DFT-PBEsol run on Au₃AlGa₂O₆ [C2/m] finished: density = 10.13 g/cm³, mean distance to the nearest neighbour = 1.977 Å, lattice constant a = 5.136 Å, lattice constant b = 8.895 Å, lattice constant c = 6.358 Å, β of the conventional cell = 105.6 °
DFT-HSE06 run on Ti₅Ta [P-62m] finished: lowest optical phonon at the zone centre (negative if imaginary) = 71.30 cm⁻¹
DFT-r2SCAN run on MgCd3Se4 [C2/m] finished: lowest optical phonon at the zone centre (negative if imaginary) = 42.92 cm⁻¹
DFT-PBEsol run on BaClBr [P4/nmm] finished: mean electronic relative permittivity = 3.240, long-wavelength refractive index (mean over directions) = 1.800, birefringence (extraordinary less ordinary index) = -0.008
DFT-PBEsol run on Mg₂Zn₄Se₄STe [P1] finished: calculated smallest direct gap = 1.670 eV
DFT-HSE06 run on Ga₄Al₄NAs₇ [R3m] finished: volume = 21 Å³/atom
DFT-r2SCAN run on BiO₂ [C2/c] (remark: without LO-TO splitting) finished: highest zone-center phonon frequency = 656 cm-1
DFT (LDA) run on Ti₆In₂O [P-3m1] finished: density of states within about 0.2 eV of the Fermi level = 1.112 states/eV per atom
DFT-PBEsol run on Cs₂TeO₄ [I4/mmm] finished: hole mass (harmonic mean over directions) = 1.615 m_e, shear modulus (Hill average) = 30.13 GPa, Young's modulus (Hill average) = 72.88 GPa, elastic constant C11 = 150.5 GPa, elastic constant C12 = 26.14 GPa, elastic constant C13 = 19.35 GPa
DFT-PBEsol run on Sr₂LaBiO₆ [R-3] finished: volume = 16 Å³/atom
PET-MAD-S 1.6+D3(BJ) (machine-learned potential) run on Ga₄TeS₃ [P3m1], -2.25% equibiaxial strain in (0001) finished: lowest optical phonon at the zone centre (negative if imaginary) = 21.66 cm⁻¹
DFT (LDA) run on Y₂InC [R-3m] (remark: doubtful: the average over energy may be far from the value at the Fermi level itself, and can even change the other way) finished: density of states within about 0.2 eV of the Fermi level = 0.745 states/eV per atom
DFT-r2SCAN run on BeCuAs [R-3m], on the lattice of BeCuP finished: calculated band gap = 0.7 eV
r2SCAN50+SOC run on SrAsPN₄ [Cc] finished: calculated band gap = 7.4 eV
DFT-r2SCAN run on PbSeS [Pmn2₁] finished: formation energy = -0.4 eV/atom
DFT-PBEsol run on V₂In [I4/mmm] finished: elastic constant C13 = 94.69 GPa, elastic constant C33 = 218.2 GPa, elastic constant C44 = 111.4 GPa, Poisson's ratio (Hill average) = 0.244, longitudinal speed of sound in a polycrystal = 5.897 km/s, transverse speed of sound in a polycrystal = 3.433 km/s
MACE-MPA-0 (machine-learned potential) run on InHOS [P2₁/m] finished: formation energy = -1.1 eV/atom
DFT (LDA) run on Cs₂K₂ZnSb₂ [R-3m] finished: hole mass (harmonic mean over directions) = 1.273 m_e, shear modulus (Hill average) = 7.27 GPa, Young's modulus (Hill average) = 18.88 GPa, elastic constant C11 = 27.27 GPa, elastic constant C12 = 11.78 GPa
DFT-HSE06 run on Pb2SnS2Te [P-3m1], -1.2% uniaxial strain along [0001] finished: mean transverse strain = 0.402 %
DFT-HSE06 run on In₂B₂AsSb₃ [Pmm2] finished: volume = 24 Å³/atom
DFT-PBEsol run on Lu₅ScWO₁₂ [P1] finished: static dielectric constant = 25
vdW-DF-cx run on Pt₄Cu₃ [R3] finished: density of states within about 0.2 eV of the Fermi level = 0.814 states/eV per atom
sX-LDA run on HfTiNbN₃ [I4mm] finished: density of states within about 0.2 eV of the Fermi level = 0.270 states/eV per atom
r2SCAN+rVV10 run on MgLaNi₂Bi₂ [P-3m1] finished: density of states within about 0.2 eV of the Fermi level = 0.573 states/eV per atom